DFT results

r²SCAN + Landauer transport run on L10 TiAl(101) / 7.2 Cl atoms per nm² / L10 TiAl(101) junction, bottom-to-top order, close-packed directions parallel, both leads aligned (remark: this method missed its lab check on sharp joins of pure metals; an idealized interface; may not be converged; its magnetic state is unsure; a lower structure may exist) finished: avg. electron reflectance as seen from the bottom TiAl side = 73.6 %, ⟨R⟩ from the top TiAl side = 71.6 %, G/A (Landauer) = 0.1420 ×10¹⁵ S/m²